Pd3In2S2 (R-3m) / r2SCAN / energy of formation -0.54 eV/atom
K3Cu8Te10 (Immm, no. 71) / r2SCAN / energy of formation -0.38 eV/atom